Within PET-OMAD-S (machine-learned potential), Hg3S2Te (Imm2, #44) is found to have an enthalpy of formation of -0.15 eV atom⁻¹.
Be4SeS3 (Amm2) was studied in hybrid DFT (HSE06), where its enthalpy of formation equals -1.07 eV atom⁻¹.
ZnCd2Be2Te5 (R3m, #160) was studied in DFT (PBEsol), where its enthalpy of formation equals -0.30 eV atom⁻¹.
Within hybrid DFT (HSE06), Sc4C2SbP (P-6m2, #187) is found to have an enthalpy of formation of -0.96 eV atom⁻¹.
Ca3SeSi2C (Cmmm, #65) was studied in hybrid DFT (HSE06), where its enthalpy of formation equals -0.48 eV atom⁻¹.
Within SevenNet-0+D3(BJ) (machine-learned potential), NbZnLaCaO6 (P1, #1) is found to have an enthalpy of formation of -2.80 eV atom⁻¹.
Within MS-B86bl, Mg2CaTe3 (Immm, #71) is found to have an enthalpy of formation of -1.11 eV atom⁻¹.
Within MACE-MPA-0 (machine-learned potential), ZrMg2O4 (C2/m, #12) is found to have an enthalpy of formation of -3.07 eV atom⁻¹.
Within SevenNet-0 (machine-learned potential), Ga4InCuY (P4/mmm, #123) is found to have an enthalpy of formation of -0.34 eV atom⁻¹.
BaLaAu2Zn2 (P-3m1) was studied in optB88-vdW, where its enthalpy of formation equals -0.69 eV atom⁻¹.
Within DFT (r2SCAN), HgCd4SeTe4 (I-4, #82) is found to have an enthalpy of formation of -0.53 eV atom⁻¹.
Within DFT (PBEsol), CPb3 (P3m1, #156) is found to have an enthalpy of formation of 0.81 eV atom⁻¹.
Within hybrid DFT (HSE06), Sn2CaSrTe2S2 (P2/m, #10) is found to have an enthalpy of formation of -1.05 eV atom⁻¹.
Within PBEsol+D3(BJ)-ATM, zinc hexafluorostannate (Fm-3m, #225) is found to have an enthalpy of formation of -2.40 eV atom⁻¹.
SnHgAg2S3Se (Cm, #8) was studied in hybrid DFT (HSE06), where its enthalpy of formation equals -0.31 eV atom⁻¹.
Within hybrid DFT (HSE06), Cd3ZnBa2Ge4 (C222, #21) is found to have an enthalpy of formation of -0.39 eV atom⁻¹.